Calculated properties

With MS0, we obtain for the (110) Ru2AuAl3 surface in P4/mmm (10.9-Å-thick slab) a work function of 4.82 eV.
Calculations on Sr4RuGaO8 in Cmmm with r2SCAN+SOC (remark: not the ground state) yield a calculated widest gap near the Fermi level of 1.018 eV and a calculated gap between filled and empty levels of 1.018 eV.
With DFT-PBEsol, we obtain for the (110) Ir4Rh5Ni surface in P4/mmm (5.7-Å-thick slab) a density of states within about 0.2 eV of the Fermi level of 1.515 states/eV per atom and a largest spin moment on one atom of 0.000 μB.
With DFT (r2SCAN), we obtain for the point defect Sb_P (next to 4 Cu and 3 Zr) in Zr2Cu2P3 in P-1 (1 of 12 replaced) a substitution energy of 1.92 eV.
With DFT-PBEsol, we obtain for the point defect Se_O in Ba2HfNbO6 in I4/mmm (1 of 18 replaced) (remark: doubtful: two programs disagree under PBEsol) a substitution energy of 5.55 eV.
Calculations on Mg2Pt5As2 in P4/mmm with DFT-PBEsol (remark: doubtful: the cell is unstable against strain in DFT) yield an elastic constant C11 of 209.8 GPa, an elastic constant C12 of 86.85 GPa, an elastic constant C13 of 150.6 GPa, an elastic constant C33 of 216.9 GPa and an elastic constant C44 of -18.97 GPa.
Calculations on the point defect Pb_Tl in KTlTe2 in I4/mcm (1 of 8 replaced) with DFT (r2SCAN) (remark: doubtful) yield a net spin moment of the cell of 0.500 μB and a largest spin moment on one atom of 0.065 μB.
With hybrid DFT (HSE06), we obtain for the (10-11) surface of Ag2Cu3 in R-3m (7.0 Å film) a work function of 4.13 eV.
With rVV10, we obtain for BiSb2GaSe6 in Cm a lowest optical phonon at the zone centre (negative if imaginary) of 34.31 cm⁻¹.
Calculations on the neutral point defect V_Ag in Nb3Mo3AgAl in R3 (32-atom supercell, elemental reference states) with DFT (LDA) (remark: doubtful: it includes the strain energy of another functional's geometry) yield a defect formation energy of 2.52 eV.
With hybrid DFT (HSE06), we obtain for the (100) Mn3Pd7 surface in C2/m (20.3-Å-thick slab) (remark: not the ground state) a density of states within about 0.2 eV of the Fermi level of 0.320 states/eV per atom, a spin polarisation near the Fermi level of -33.09 % and a largest spin moment on one atom of 4.507 μB.
Calculations on the (11-20) NaAcPo2 surface in R-3m (12.0-Å-thick slab) with DFT (r2SCAN) yield an ionization potential of 4.24 eV.
Calculations on the point defect Cr_Si in SiS2 in P2_1/c (1 of 12 replaced) with r2SCAN+D3(BJ) yield a lattice constant a of 6.215 Å, a lattice constant b of 7.750 Å, a lattice constant c of 5.879 Å, a mean distance from the doped site to its 4 nearest neighbours of 2.188 Å and a change in volume per atom of 0.013 %.
With hybrid DFT (HSE06), we obtain for Ti substituting for Sc in Sc2Ni3Zn in P63/mmc (1 in 12) (remark: doubtful: it includes the strain energy of another functional's geometry) a substitution energy of 0.79 eV.
With DFT-PBEsol, we obtain for the neutral point defect V_K in K2NaTiOF5 in I4mm (supercell of 30 atoms) a calculated widest gap near the Fermi level of 3.653 eV and a calculated gap between filled and empty levels of 0.000 eV.
Calculations on HfGeO4 in I4_1/amd with MACE-MPA-0 (machine-learned potential) yield an elastic constant C44 of 74.18 GPa, a highest zone-centre vibration of the computed cell of 867.2 cm⁻¹, a Poisson's ratio (Hill average) of 0.329, a longitudinal speed of sound in a polycrystal of 6.399 km/s, a transverse speed of sound in a polycrystal of 3.232 km/s and an elastic Debye temperature of 473.1 K.